Computed values

Formula, Case, Method, Remark, Result
self-trapped holes (a peroxide at charge +2) in amorphous InGaZnO4, "on atoms within a few Å of an O site at the top of the valence band, originally bonded to Ga at 1.79 Å, Zn at 1.90 Å, Zn at 2.05 Å", HSE06, "a learned potential made the glass; not checked against measurements, and a related check on crystals missed; a single hole may be bound too weakly; one site in one model", transition level below conduction band (+2/+1) 1.47 eV; transition level below conduction band (+1/0) 1.72 eV; transition level above valence band (+2/+1) 0.91 eV; transition level above valence band (+1/0) 0.66 eV
Cl_O defect in a-In-Ga-O (In/Ga = 1/2), "on a fourfold-coordinated O site with Ga neighbors at 1.88, 1.94, 2.03 and 2.07 Å in the defect-free host", HISS, a learned potential made the glass; not checked against measurements; one site in one model; includes a lasting rearrangement of the glass, transition level below conduction band (+1/-1) -0.18 eV